EDIP (force field) gives Si (#206) (under biaxial strain of +2% in the (001) plane, other dimensions fixed) a lowest Γ-point phonon frequency excluding acoustic modes (imaginary reported as negative) of 97.11 cm-1.
GW (G0W0@PBE) predicts that SnHfO$_4$ (#115) has a calculated electronic band gap of 2.93 eV.
GLLB-SC predicts that Mo$_4$SeTe$_7$ (#6) (under biaxial strain of +3% in the (001) plane, other dimensions fixed) has a hole effective mass (harmonic mean over directions) of 1.532 m_e.
PBEsol+D3(BJ) predicts that AlGa$_2$As$_2$P (#119) has a volume per atom of 21.6 Å^3/atom.
DFT-PBEsol gives a two-dimensional (2D) nanosheet of CdBr$_2$ (-0.75% equibiaxial in-plane strain) a lowest Γ-point phonon frequency excluding acoustic modes (imaginary reported as negative) of 75.19 cm-1.
MACE-MPA-0 (machine-learned potential) gives BaGeSi$_3$O$_9$ (#188) a volume per atom of 13.4 Å^3/atom.
revTPSS gives Hf$_2$SrBaO$_6$ (#160) (remark: doubtful) a conduction-band effective mass of 0.47 m_e.
DFT-PBE gives Al$_2$InYN$_4$ (#47) a calculated electronic band gap of 0.98 eV.
DFT (LDA) predicts that Nb$_3$Zr$_5$ (#6) has a calculated electronic band gap of 0.00 eV.
PET-OMAD-S (machine-learned potential) gives TaScPb$_2$S$_6$ (#53) a volume per atom of 22.2 Å^3/atom.
DFT-PBE gives Pb$_4$Pd (#68) ([010] axis strained by +1%, remaining dimensions unchanged) a calculated electronic band gap of 0.00 eV.
DFT-PBEsol predicts that Zn$_4$Cu$_2$AuRh (#47) has a heat of formation of -0.21 eV atom⁻¹.
DFT-PBEsol predicts that CaHfMn4Si4 (C2/m) has a volume per atom of 14.5 Å^3/atom.
PET-OMat-S (machine-learned potential) predicts that ZrHfCo$_4$Si$_4$ (#65) (strained +2.25% in shear between [001] and [100]) has a strain energy per atom of 1.713 meV/atom and a τ$_{shear}$ of 1.795 GPa.
PET-OMat-S (machine-learned potential) gives PdCo$_7$Fe$_2$ (#156) a Voigt–Reuss–Hill shear modulus of 53.09 GPa, a polycrystalline Young's modulus (Hill) of 142.1 GPa, a C$_{11}$ of 244.0 GPa, a C$_{12}$ of 140.3 GPa, a C$_{13}$ of 73.05 GPa and a C$_{33}$ of 263.9 GPa.
MACE-MPA-0+D3(BJ) (machine-learned potential) gives ZnHgTe$_2$ (#160) a compression modulus of 46 GPa.